| Crystal | Space group | System | Functional | Result |
|---|---|---|---|---|
| SrTe₃ | P4̄2₁m | - | HISS | mean electron effective mass 0.22 electron masses |
| Al₅AsGa₃N₇ | Cm | Mg dopant on a Ga site (site 1 of 3), 1 out of 6 | PET-OMat-S (machine-learned potential) | substitution energy -0.4 eV |